trigonal K2LaS2 (P-3m1) by DFT (r2SCAN) → net spin moment 0.00 μB per atom
monoclinic KTeOF3 (P21) by DFT (r2SCAN) → net spin moment 0.00 μB per atom
hexagonal HfTa4MoAs6 (P-6m2) by DFT (r2SCAN) (remark: the magnetic order is undecided) → net spin moment 0.02 μB per atom
hexagonal Hf2InB2 (P-6m2) by DFT (r2SCAN) → net spin moment 0.00 μB per atom
monoclinic K2WOF6 (Cm) by r²SCAN+U+rVV10 → net spin moment 0.00 μB per atom
orthorhombic K2CoO3 (Cmcm) by r²SCAN+U → net spin moment 0.00 μB per atom
W2MoTc (Fm-3m) by DFT (r2SCAN) → net spin moment 0.00 μB per atom
cubic Ta6AlSn (Pm-3) by DFT-PBEsol → net spin moment 0.00 μB per atom
Ba4SrFeRu2O12 (Fmm2) by r²SCAN+U → net spin moment 0.00 μB per atom
beta-HfB2O5 by hybrid DFT (HSE06) → net spin moment 0.00 μB per atom
tetragonal PaHf (P4/mmm) by DFT (r2SCAN) → net spin moment 0.00 μB per atom
trigonal InSnTaO6 (P321) by DFT (r2SCAN) → net spin moment 0.00 μB per atom
monoclinic AlSbO4 (P21/c) by DFT (r2SCAN) → net spin moment 0.00 μB per atom
wurtzite GaAs by DFT (r2SCAN) → net spin moment 0.00 μB per atom
Cu4MgTa3O12 (R3) by r²SCAN+U → net spin moment 0.00 μB per atom
orthorhombic SrIn2O4 (Cmcm) by DFT (r2SCAN) → net spin moment 0.00 μB per atom
trigonal Cu3CoRh2O6 (P-3m1) by r²SCAN+U → net spin moment 0.00 μB per atom
Zn2SiSe4 (I-42m) by r²SCAN+rVV10 → net spin moment 0.00 μB per atom
cinnabar-type HgSe by DFT (r2SCAN) → net spin moment 0.00 μB per atom
orthorhombic Sc6PdTe2 (Pnma) by DFT (r2SCAN) (remark: the magnetic order is undecided) → net spin moment 0.04 μB per atom
cubic CaY3BiSe3 (Pm-3m) by r²SCAN+rVV10 → net spin moment 0.00 μB per atom
trigonal LaPr4GaH4 (P-3m1) by DFT-PBEsol (remark: 4f moments left out) → net spin moment 0.00 μB per atom
HgIn (I41md) by DFT (r2SCAN) → net spin moment 0.00 μB per atom
TaVCo2Si2 (Pmn21) by DFT (r2SCAN) (remark: the magnetic order is undecided) → net spin moment 0.00 μB per atom
ZrSe (P63/mmc) by DFT (r2SCAN) → net spin moment 0.00 μB per atom
tetragonal Nb2VPb5Te2 (P4/mmm) by r²SCAN+rVV10 (remark: the magnetic order is undecided) → net spin moment 0.01 μB per atom
La3AgIn2S8 (I-42d) by DFT (r2SCAN) → net spin moment 0.00 μB per atom
TlBaCu4Se4 (Cmmm) by DFT (r2SCAN) → net spin moment 0.00 μB per atom
cubic Ba2SiO4 (I-43d) by r²SCAN0 → net spin moment 0.00 μB per atom
monoclinic Tl2AgVO4 (C2/c) by r²SCAN+U → net spin moment 0.00 μB per atom
tetragonal ScSbSe2S (I4/m) by r²SCAN+rVV10 → net spin moment 0.00 μB per atom
tetragonal ScHfAs2 (P4/mmm) by DFT (r2SCAN) → net spin moment 0.00 μB per atom